Computed values

SrLuCuFeO5 (P4mm) by r2SCAN+U → mean atomic volume 12.2 Å³/atom
orthorhombic PbTi2O5 (Ima2, No. 46) by HSE06 → theoretical direct gap Eg^dir 3.92 eV
cubic FrRaBiThO6 (F-43m, No. 216) by HSE06 → theoretical bandgap 2.88 eV
Tl2Mn(PO4)2(OH)2 (P21/c) by r2SCAN+U → volumetric mass density 5.57 g cm⁻³, formation energy with respect to competing phases 30 meV per atom